First-principles data

Calculations on the InGaPAs(100) surface in Pmn21 (6.2 Å thick) with DFT (PBE) yield a surface energy per unit area of 0.6 J/m^2.
Calculations on the (110) surface of PdNiGeSi in Pmm2 (7.0 Å film) with r2SCAN meta-GGA (remark: doubtful: it includes the strain energy of another functional's geometry) yield a surface energy per unit area of 0.8 J/m^2.